{"formula": "Lu2 Ni2 Sn1", "sg": "P4/mbm", "xc": "r2SCAN", "density of electronic states g(E) within roughly 0.4 eV on either side of the Fermi level [states/eV per atom]": 0.585}
{"formula": "C1 S1 Sc2", "sg": "P6_3/mmc", "xc": "LDA", "density of electronic states g(E) within roughly 0.4 eV on either side of the Fermi level [states/eV per atom]": 0.102}
{"formula": "Al2 Fe3 Ge1", "sg": "P6_3/mmc", "case": "Ni_{Fe}, 1 in 18", "xc": "r2SCAN+rVV10", "density of electronic states g(E) within roughly 0.4 eV on either side of the Fermi level [states/eV per atom]": 0.492, "near-E_F spin polarization [%]": -19.06, "total spin moment per cell [μ_B]": 32.16, "highest spin moment of any atom [μ_B]": 2.211}
{"formula": "Al3 La2 Pt4 Sn1", "sg": "P-4m2", "case": "neutral Vac_{Pt} (site 1 of 3), 30-atom cell", "xc": "HSE06", "density of electronic states g(E) within roughly 0.4 eV on either side of the Fermi level [states/eV per atom]": 0.426}
{"formula": "TaSi2 (tantalum disilicide)", "sg": "P3_212", "xc": "SG4", "density of electronic states g(E) within roughly 0.4 eV on either side of the Fermi level [states/eV per atom]": 0.307}
{"formula": "Sb8 Te3", "sg": "C2/m", "case": "neutral Vac_{Sb} (site 2 of 4), 33-atom cell", "xc": "r2SCAN+D3(BJ)", "density of electronic states g(E) within roughly 0.4 eV on either side of the Fermi level [states/eV per atom]": 0.278}
{"formula": "Co8 Ni1 Zr3", "sg": "Cm", "xc": "PBEsol", "remark": "doubtful: it relaxed to a cell whose proportions differ from the given one's by over 8%", "density of electronic states g(E) within roughly 0.4 eV on either side of the Fermi level [states/eV per atom]": 1.374, "near-E_F spin polarization [%]": -38.18, "highest spin moment of any atom [μ_B]": 1.017}
{"formula": "CaNiN (calcium nickel nitride)", "sg": "P4_2/mmc", "case": "Co_{Ni}, 1 in 8", "xc": "r2SCAN", "density of electronic states g(E) within roughly 0.4 eV on either side of the Fermi level [states/eV per atom]": 0.438, "near-E_F spin polarization [%]": 7.57, "highest spin moment of any atom [μ_B]": 1.200}
{"formula": "Nb5Si3 (pentaniobium trisilicide)", "sg": "Fmmm", "case": "Au_{Nb} (11-fold site), 1 in 20", "xc": "PBEsol", "density of electronic states g(E) within roughly 0.4 eV on either side of the Fermi level [states/eV per atom]": 0.429}
{"formula": "mitrofanovite Pt3Te4", "sg": "R-3m", "case": "Pd_{Pt} (next to 6 Te), 16.7% Pd", "xc": "LDA", "density of electronic states g(E) within roughly 0.4 eV on either side of the Fermi level [states/eV per atom]": 0.352}
{"formula": "S3 Sc2 Zr1", "sg": "P6_3/mmc", "case": "Ti_{Zr}, 1 in 6", "xc": "N12", "density of electronic states g(E) within roughly 0.4 eV on either side of the Fermi level [states/eV per atom]": 0.517}
{"formula": "CaIrAl4Si2", "sg": "P4/mmm", "case": "Ni substituting for Si, 1 in 8", "xc": "LDA", "density of electronic states g(E) within roughly 0.4 eV on either side of the Fermi level [states/eV per atom]": 0.279}
{"formula": "B3 Re1 U1", "sg": "P6_3/mmc", "xc": "rMS-RPBEl", "density of electronic states g(E) within roughly 0.4 eV on either side of the Fermi level [states/eV per atom]": 0.747}
{"formula": "Mg4 N4 V1", "sg": "P-43m", "xc": "LDA", "density of electronic states g(E) within roughly 0.4 eV on either side of the Fermi level [states/eV per atom]": 0.394, "near-E_F spin polarization [%]": 70.42, "highest spin moment of any atom [μ_B]": 0.767}
{"formula": "Al2 C4 Mo3 Ta3", "sg": "P-3m1", "xc": "HSE06", "density of electronic states g(E) within roughly 0.4 eV on either side of the Fermi level [states/eV per atom]": 0.366}
{"formula": "Au2 Mn1", "sg": "Pnma", "xc": "PBEsol", "density of electronic states g(E) within roughly 0.4 eV on either side of the Fermi level [states/eV per atom]": 0.542, "highest spin moment of any atom [μ_B]": 3.942, "expt.": "Au2 Mn1 (CaC2 type, I4/mmm): ordered moment 3 μB (for Mn)"}
{"formula": "Fe1 Ni2 Pt3", "sg": "Cmmm", "xc": "HSE12s", "remark": "doubtful: the cells may be in different spin or electronic states, so their differences needn't come from the stated change", "density of electronic states g(E) within roughly 0.4 eV on either side of the Fermi level [states/eV per atom]": 0.263, "near-E_F spin polarization [%]": -28.18, "highest spin moment of any atom [μ_B]": 3.853}
{"formula": "Ba2Au4AlGe3", "sg": "P-4m2", "case": "Sr substituting for Ba, 12.5% Sr", "xc": "WC", "density of electronic states g(E) within roughly 0.4 eV on either side of the Fermi level [states/eV per atom]": 0.436}
{"formula": "C2 Si1 Ta1 Ti2", "sg": "P-3m1", "case": "neutral Si_{C} (next to 3 Ta and 3 Ti), 48-atom cell", "xc": "r2SCAN", "density of electronic states g(E) within roughly 0.4 eV on either side of the Fermi level [states/eV per atom]": 0.266}
{"formula": "Ga5 Mo1 Sc2", "sg": "I4mm", "case": "Y_{Sc}, 1 in 8", "xc": "HSE06", "density of electronic states g(E) within roughly 0.4 eV on either side of the Fermi level [states/eV per atom]": 0.327}
{"formula": "SnTe2 (tin ditelluride)", "sg": "Pa-3", "case": "I_{Te}, 1 in 16", "xc": "LDA", "remark": "doubtful: the average over energy may be far from the value at the Fermi level itself, and can even change the other way", "density of electronic states g(E) within roughly 0.4 eV on either side of the Fermi level [states/eV per atom]": 0.276}
{"formula": "Sr3CaZn2", "sg": "P4/mmm", "case": "neutral Sr vacancy (14-fold site), 24-atom cell", "xc": "HSE06", "density of electronic states g(E) within roughly 0.4 eV on either side of the Fermi level [states/eV per atom]": 0.777}
{"formula": "Ir2 La5 Sn1", "sg": "Fmmm", "case": "Bi_{Sn}, 1 in 4", "xc": "PBEsol", "density of electronic states g(E) within roughly 0.4 eV on either side of the Fermi level [states/eV per atom]": 0.944}
{"formula": "Fe1 Ni6 Pd1", "sg": "P-6m2", "case": "Pt_{Ni} (site 1 of 2), 1 in 18", "xc": "optB88-vdW", "density of electronic states g(E) within roughly 0.4 eV on either side of the Fermi level [states/eV per atom]": 1.289, "near-E_F spin polarization [%]": -59.34, "total spin moment per cell [μ_B]": 20.18, "highest spin moment of any atom [μ_B]": 2.882}